First-principles data

At the r²SCAN+rVV10 level, C₁₅H₁₁NO₄ (space group No. 2) shows a shear modulus of 6.2 GPa, a Young's modulus of 16.4 GPa, a Poisson ratio of 0.32, a density of 1.58 g/cm³, a hydrostatic bulk modulus of 14.0 GPa and a universal anisotropy index of 1.8.

At the DFT (r2SCAN) level, Ni₅Pt₆ (space group No. 1) shows a states at the Fermi level per eV per atom of its element (Ni 3d) of 0.88 and a states at the Fermi level per eV per atom of its element (Pt 5d) of 0.56.

According to DFT (r2SCAN), ErCoIn₅ (space group No. 123) has a mean Bader charge (Er) of 1.39 e, a mean Bader charge (Co) of -0.49 e and a mean Bader charge (In) of -0.18 e.

According to DFT (r2SCAN), Hf4NiP (space group P4/mcc) has a colour CIELAB (L*) of 77, a colour CIELAB (a*) of 2, a colour CIELAB (b*) of 1 and a colour CIELAB (C*) of 2.